gaseous RhH(CO), name: carbonylhydridorhodium by ωB97M-V//ωB97X-D3(BJ) → Rh 4d character of the orbital vacated on vertical ionization 80 %, Rh 5s character of the orbital vacated on vertical ionization 13 %, root-mean-square radius of the orbital emptied on vertical ionisation 1.2 Å
antipolar o-phase of HfO2 with space group P 2_1/b 2_1/c 2_1/a (Pbca), clamped to the polar phase's (011) plane at -1% biaxial strain, in its own lowest orientation by HSE06 on r2SCAN+rVV10 geometries (remark: not checked against measurements) → energy relative to the polar orthorhombic Pca2_1 film -17.5 meV per formula unit
gaseous Ta(NtBu)(OH)3, name: (tert-butylimido)trihydroxotantalum by ωB97M-V without VV10//ωB97X-D3(BJ) (remark: not checked against measurements) → mean static electronic polarizability volume α′ 16.7 Å³
tetragonal Hg2In2Sr in I4/mmm, r2SCAN structure by HSE06 → specific Sharvin conductance, (001) plane 0.417 ×10¹⁵ S/m², specific Sharvin conductance, (100) plane 0.544 ×10¹⁵ S/m², specific Sharvin conductance, (110) plane 0.532 ×10¹⁵ S/m², specific Sharvin conductance, (101) plane 0.549 ×10¹⁵ S/m², specific Sharvin conductance, (111) plane 0.533 ×10¹⁵ S/m²
wurtzite AlN, Ge dopant on an Al site, charge +1, no free-carrier scattering, 1e20 defects/cm³ by PBEsol (partly with r2SCAN force constants) + T-matrix and Boltzmann transport (remark: the same calculation in r2SCAN missed its lab check on dopants that give free carriers; the defect's scattering is probably a little low) → mean phonon scattering rate at 2 THz due solely to defect-induced IFC changes 0.021 ns⁻¹, mean phonon scattering rate at 3 THz due solely to defect-induced IFC changes 0.13 ns⁻¹, mean phonon scattering rate at 4 THz due solely to defect-induced IFC changes 0.39 ns⁻¹, mean phonon scattering rate at 6 THz due solely to defect-induced IFC changes 2.3 ns⁻¹, mean phonon scattering rate at 8 THz due solely to defect-induced IFC changes 8.7 ns⁻¹, mean phonon scattering rate at 12 THz due solely to defect-induced IFC changes 9.2 ns⁻¹
a free-standing (-101) film of 8 cation layers cut from monoclinic (P21/c) ZrO2, with 5 H2O taken up on each face per 35 Å² cell by r2SCAN+rVV10 (remark: not checked against measurements) → average QTAIM charge of surface H2O without cation coordination -0.01 e, average bond length of surface H2O bonded to 1 metal atom 2.32 Å, mean QTAIM charge of surface H2O with 1 nearest-neighbour cation 0.01 e
amorphous InGaZnO4 with 6.9 OH per nm², N atom (bonded to 2 C and Si, and to Ga of the surface) of intact adsorbed SiH3(NMe2), coverage 0.86 per nm² by HSE06 ΔSCF on r2SCAN+rVV10 geometries (remark: not checked against measurements; one small patch, and a learned potential made the glass; the surface is metastable, as it has a lower form; partly dissociated, with a bond stretched by over 18%) → core-level N 1s binding-energy shift (relative to N bonded to 2 C and Si in gaseous SiH3(NMe2)) -0.65 eV
Ge(110) surface covered with adsorbed hydrogen, reaction SiH2Cl2(g) + H* → SiHCl2* + H2(g) (exchange with a surface group; the two bonds swap partners) at a surface Ge atom, 1.36 nm² cell by transition-state theory on rev-vdW-DF2//r2SCAN+rVV10 (remark: not checked against measurements) → lg(r/s⁻¹) per free surface site, gas → TS, 1 Torr, 300 °C -14.6, lg(r/s⁻¹) per free surface site, gas → TS, 1 Torr, 400 °C -12.2, lg(r/s⁻¹) per free surface site, gas → TS, 1 Torr, 500 °C -10.3, log10 k (s⁻¹) for barrier crossing from the adsorbed state, 300 °C -5.5, log10 k (s⁻¹) for barrier crossing from the adsorbed state, 400 °C -2.8, log10 k (s⁻¹) for barrier crossing from the adsorbed state, 500 °C -0.9
Ge-H oxidation in GeH(SiH3)2-H (SiGe model cluster) by CH3COOOH(aq), 3 further explicit waters, etchant at 1 mol/L, one-step oxidation by PBE0-D3(BJ)/SMD//B3LYP-D4 (remark: this method missed its lab check; B3LYP-D4 and ωB97M-V disagree, so the saddle may be misplaced; ωB97M-V's barriers for Ge and SiGe are far above those from measured etch rates) → Gibbs free energy barrier at 25 °C (largest rise from the reactants or any preceding minimum) 101.7 kJ/mol, log₁₀(k_TST/s⁻¹) per bond (25 °C, [etchant] = 1 M) -5.0
chlorine-passivated Si(100)-2×1 surface with one chlorine atom on each dimer atom, etch step (*Si)2(*SiCl)SnCl + HCl(g) → (*Si)(*SiCl)SnCl2 + *SiH (HCl breaking the Sn-Si back bond; Sn in place of the reacting Si atom), 1.18 nm² cell by HSE06-D3(BJ)//r2SCAN+rVV10 (remark: r2SCAN+rVV10 missed its lab check on barriers; a higher saddle may lie on the way; a lower path may exist) → activation barrier relative to the adsorbed reactants 1.71 eV, saddle-point energy relative to the separated-reactant asymptote 1.51 eV, E_a (reverse) 1.21 eV, overall activation barrier ΔE‡ (largest uphill difference between any state and a subsequent one) 1.71 eV
amorphous SiO2 with 4.1 OH per nm², C atom (in a molecule with no bond to the surface; bonded to H and 2 C; one of 3 alike) of intact adsorbed pyridine, coverage 0.69 per nm² by HSE06 ΔSCF on r2SCAN+rVV10 geometries (remark: its lab check passed, but had no case like this; one small patch, and a learned potential made the glass; the surface is metastable, as it has a lower form) → C 1s binding energy (referenced to the vacuum level of the adsorbate-free surface, calibrated to one measured line) 290.59 eV
fcc Ir(100) with 7.6 N atoms per nm², deposited at random and annealed, mean of 2 samples, 118 Å² surface cell by PBEsol with spin–orbit coupling + Boltzmann transport (remark: the same calculation in r2SCAN missed its lab check) → diffusivity of surface scattering, 1 - p (0 if perfectly specular) 0.863, slope of film resistivity versus inverse thickness per surface, thick-film limit 6.63 μΩ cm nm
gaseous XeF2, name: xenon difluoride by CCSD(T)//ωB97X-D3(BJ) (remark: not checked against measurements) → IP_vert 12.39 eV, adiabatic ionisation potential (AIP) 12.36 eV, EA_vert 0.49 eV, adiabatic electron affinity EA_ad 2.30 eV, VDE of the anion 4.28 eV
cubic AsB in F-43m, Sn dopant on a B site, charge +1, no free-carrier scattering, 1e20 defects/cm³, 300 K, relaxation-time approximation by r2SCAN + T-matrix and Boltzmann transport (remark: this method missed its lab check on dopants that give free carriers) → frequency below which phonons carry 50% of the heat 4.3 THz, phonon MFP at 50% thermal conductivity accumulation 210 nm
the gas-phase reaction Ti(N(CH3)2)2Cl2 → Ti(CH3NCH2)Cl2 + HN(CH3)2 by r2SCAN+rVV10//PBE0-D3(BJ) (remark: not checked against measurements) → heat of reaction, ΔH, at 298 K 227.6 kJ/mol
reaction 3 Rh(CH2CHCH2)3(g) + 4 SiH3CH3(g) → Rh3Si4(s) + 31/3 CH3CHCH2(g) + 7/2 H2(g) by optB88-vdW//rev-vdW-DF2 (remark: this method missed its lab check, putting depositions too far uphill) → reaction energy without zero-point or thermal corrections -8.14 eV, reaction free energy ΔG(T = 200 °C, p_i = 1 bar for each gas) -13.14 eV, reaction free energy ΔG(T = 300 °C, p_i = 1 bar for each gas) -14.19 eV, reaction free energy ΔG(T = 400 °C, p_i = 1 bar for each gas) -15.24 eV